formula  space group  system  method  remark  result
densified vitreous SiO<sub>2</sub>  -  one He atom, at one cell's bottleneck, in a ring of 8 Si and 8 O atoms, centred 1.93 Å from the nearest atom of the undisturbed glass, closest contact He to O 2.23 Å  r2SCAN+rVV10  the glass is a bond-switching model  distance covered in the barrier-crossing hop 2.0 angstrom; largest net atomic displacement in the glass network on barrier crossing 0.4 angstrom; migration energy E<sub>m</sub> for that individual jump from its shallower side, computed with coarser settings 0.08 eV; single-jump E<sub>a</sub> from the more stable side (coarser settings) 0.19 eV
Mg at the Σ9 (114)[1-10] symmetric tilt grain boundary in bcc Mo  -  substituting for Mo, 1.19 solute atoms per nm²  r2SCAN + Landauer transport  this method missed its lab check on pure metals' clean boundaries; may not be converged  change in specific resistance relative to the clean grain boundary 0.014 fΩ m²; RA 0.905 fΩ m²; mean reflection coefficient for electrons 52.7 %; ballistic Landauer conductance per unit area 0.5821 ×10¹⁵ S/m²
amorphous InGaZnO4 (cooled at 3 K/ps)  -  15 O atoms (those within 4 Å of the defect) at an O vacancy holding one H (charge -1; as H on metal; the missing O was bonded to 3 Ga; nearest metals Ga at 1.9 Å, Ga at 2.4 Å, Ga at 2.5 Å, Ga at 2.7 Å and Zn at 3.4 Å)  DFT (r2SCAN)  not checked against measurements; a learned potential made the glass; it may ionize in a larger cell; metals trap two of the electrons, and in HSE06 such forms are almost never as stable as charge +1; without the cell's charged background, about 0.2 eV higher per unit of positive charge  mean initial-state ΔE<sub>B</sub>(O 1s) relative to the same atoms with no defect -0.06 eV
Re  P6<sub>3</sub>/mmc, No. 194  vacancy-mediated migration of molybdenum, on Re's site, paired with a vacancy of Re  DFT (r2SCAN)  -  molybdenum Bader net charge in the minimum-energy state 0.59 e; Mo magnetic moment in the lowest-energy configuration 0.0 μ_B; defect-induced volume change upon relaxation, lowest-energy state -3.6 Å3; shortest Mo-Re distance in the lowest-energy state 2.70 angstrom
α-Al<sub>2</sub>O<sub>3</sub>  -  magnesium interstitial defect (Mg<sub>i</sub>)  hybrid DFT (HSE06)  a lower state may be missing; a charge may not be stable; this method missed its lab check on levels  ZPL energy for hole capture by the +1 charge state 7.70 eV; lattice reorganization energy λ (h⁺ capture, initial q = +1) 2.56 eV; average vibrational quantum for hole capture by a center of charge +1 67 meV; lower limit of the Huang-Rhys parameter for hole capture at q = +1 38.1; classical activation energy for non-radiative capture of a hole by the defect with charge +1 2.59 eV; PL band maximum ħω_max for radiative capture of a VBM hole in charge state +1 5.14 eV
Si  Fd-3m  interstitial Pt at the intrinsic stacking fault on (111), charge 0, relative to its lowest site in the bulk  HSE06 on r2SCAN geometries (VASP)  not checked against measurements  site energy at 0.0 Å from the fault center with 6 Si neighbors -0.373 eV
monoclinic HfO2  P21/c  interstitial Pd, with the pure elements as reservoirs  r2SCAN with HSE06 band edges  a lower state may be missing; not checked against measurements  E<sub>form</sub> (E<sub>F</sub> at midgap) 3.99 eV; stable charge state q at midgap E<sub>F</sub> 2 e
gaseous Sn(OH)(dmap)  -  name: (1-dimethylamino-2-propoxo)(hydroxo)tin  r2SCAN-D4//ωB97X-D3(BJ)  not checked against measurements; the ion is at best metastable  vertical detachment energy of the rearranged anion 1.20 eV
gas-phase dissociation Ti(MeCp)F3 → TiF3 + MeCp  -  -  B2GP-PLYP-D3(BJ)//ωB97X-D3(BJ)  not checked against measurements  D_0 3.31 eV
ferroelectric LiNbO3  R3c  Hf on Li's site, with the pure elements as reservoirs  r2SCAN with HSE06 band edges  not checked against measurements  E<sub>form</sub> (E<sub>F</sub> at midgap) -5.67 eV; stable charge state q at midgap E<sub>F</sub> 3 e
amorphous Si<sub>3</sub>N<sub>4</sub>, surface groups: 4.3 NH<sub>2</sub>/nm² + 4.3 NH/nm²  -  methoxytrimethylsilane adsorbed, 1.16 nm² cell, gas at 10 Pa  transition-state theory on optB88-vdW//r2SCAN+rVV10  not checked against measurements; one patch of a glass that a learned potential made; the slab has a lower form  log10(equilibrium coverage) of the molecularly adsorbed species at 250 °C, as a fraction of sites and with reactions neglected -6.1
the reaction HCl* → Cl* + H* on Si-terminated tetragonal MoSi2(112) precovered with 4.8 Cl per nm²  -  1.24 nm² cell  rev-vdW-DF2  not checked against measurements; the surface itself rearranges; the layer rearranges into a higher form than its reference, and a lower one may exist  reaction energy relative to isolated adsorbed species, without coadsorbate interactions -0.89 eV
methylated silica glass (SiCOH) with three Si atoms per methyl group (simulation cell Si<sub>30</sub>C<sub>10</sub>O<sub>55</sub>H<sub>30</sub>)  -  reaction Si-CH3 + H2 → Si-H + CH4 of one molecule with one Si-CH3 bond, lowest found in a search over such bonds  PBE0-D3(BJ) on r2SCAN+rVV10 geometries  barely checked against measurements; the glass is a bond-switching model; probably about 0.2 eV too low, to judge by coupled cluster on molecules  energy of the activated complex relative to the free gas and the bare glass 2.77 eV
second transition state in the aqueous cleavage of the In-O bond of In(OH)2(H2O)-OSn(OH)3 (a cluster model of an oxide of In, Ga, Zn or Sn, such as IGZO or ITO) by H3PO4  -  3 further explicit waters, etchant at 1 mol/L, a path on which the metal first binds the new group; at this point: In-O breaks  ωB97M-V/SMD//B3LYP-D4  -  Wiberg bond order between the central In and the leaving O 0.09; net atomic charge of the indium centre from intrinsic atomic orbitals 1.61 e; net atomic charge of the leaving O from IAO population analysis -0.88 e
Cu  Fm-3m, No. 225  Mn solute substituting for Cu at the 60° dislocation with Burgers vector 1/2⟨110⟩, Burgers vector 1/2⟨110⟩, line along ⟨110⟩, glide plane (111), one defect per 7.6 Å of line  DFT (PBEsol)  -  nearest-neighbor distance of Mn in the bulk 2.53 angstrom; Löwdin charge of Mn in the bulk 0.18 e; Hirshfeld magnetic moment of Mn in the bulk 3.34 μ_B
(Al, Ta) co-doped rutile TiO<sub>2</sub> with 1 Al and 1 Ta on Ti sites in 8 formula units  -  lowest arrangement found, (001) film at -2% biaxial strain, space group Cm  DFT (PBEsol)  not checked against measurements  frequency of the lowest optical mode at Γ in the 24-atom cell without LO-TO splitting 36 1/cm; highest Γ-point optical phonon frequency (24-atom cell, without LO-TO splitting) 871 1/cm
zinc-blende SiC  -  tungsten substituting for silicon (W<sub>Si</sub>), in its lowest form at each charge  hybrid DFT (HSE06)  not checked against measurements  (1+/2+) thermodynamic transition level above the valence band edge 1.10 eV; pressure dependence of the (+2/+1) level above E<sub>V</sub>, d(E<sub>T</sub> − E<sub>V</sub>)/dP 6 meV/GPa; d[E<sub>C</sub> − ε(+2/+1)]/dP -9 meV/GPa
HCl(a) → Cl(a) + H(a) on the Rh(111) surface predosed with iodine to a coverage of 6.0 atoms/nm²  -  1.01 nm² cell  RPBE//rev-vdW-DF2  it binds differently on the clean surface; the clean surface's value is doubtful  transition-state energy relative to that on the clean surface, both referenced to the gas phase 0.29 eV
cleavage by aqueous HCl of the Ge–N bond in a Ge(OH)<sub>3</sub>-NH<sub>2</sub> cluster modeling the oxidized surface of germanium nitride  -  3 further explicit waters, etchant at 1 mol/L, its parts already together, associative path  ωB97M-V/SMD//B3LYP-D4  this method missed its lab check  gas-phase electronic energy term in the Gibbs free energy barrier ΔG‡ at 25 °C 34.1 kJ/mol; continuum solvation term of the activation Gibbs energy ΔG‡ at 25 °C 23.2 kJ/mol; ZPE part of the Gibbs barrier (25 °C) -12.5 kJ/mol; thermal enthalpy part of the Gibbs energy barrier at 25 °C 4.8 kJ/mol; activation entropy term −TΔS‡ at 25 °C -12.6 kJ/mol
body-centered cubic Ta  -  substitutional antimony impurity (Sb<sub>Ta</sub>)  DFT (PBEsol)  this method missed its lab check  relaxation volume 2.8 Å3; strain derivative of the formation energy under tensile biaxial strain in the (110) plane -35 meV/%; formation energy change per unit tensile strain under [100] uniaxial stress -10 meV/%
antiparallel-stacked HfS<sub>2</sub> bilayer in the AbC AcB configuration  -  at +4% biaxial strain, sites lettered from the bottom, anions in capitals  DFT (LDA)  not checked against measurements  vertical separation between the closest atomic planes of neighboring layers 2.906 angstrom; ΔV (top vacuum − bottom vacuum) 8.3 mV; interlayer shear mode of rigid layers 13.2 1/cm; LB mode frequency (rigid-layer approximation) 31.8 1/cm; atom-averaged electrostatic potential of the upper layer minus that of the lower layer 1.6 mV
Lu-substituted InGaZnO<sub>4</sub> (R3m, 25% of the Zn sublattice, 3.1×10²¹ cm⁻³)  -  crystal with Ga and Zn in separate layers, periodic array of neutral dopants, at the undoped r2SCAN lattice, no spin-orbit coupling  HSE06 on r2SCAN geometries  not checked against measurements  penetration of the Fermi level into the conduction band of the impurity-free host with as many electrons in a uniform positive background 2.116 eV
hexagonal GaN  -  hydrogen interstitial defect (H<sub>i</sub>), charge +1, C3v symmetry, local vibrational mode: the 2nd highest of 2, mostly of atoms other than the defect's H, 2-fold degenerate, in a phonon gap  RPBE at r2SCAN's lattice  its lab check passed, but had no case like this  harmonic vibrational wavenumber 500 1/cm
NiSi<sub>2</sub>  Fm-3m, No. 225  hydrogen atoms inserted at random interstitial positions, 2.9 per 100 lattice sites  DFT (PBEsol)  -  volumetric mass density 4.87 g/cm^3; ΔV/V<sub>0</sub> vs. the defect-free crystal with equal site count (uncertainty ≥ 0.5 percentage points) 0.0 %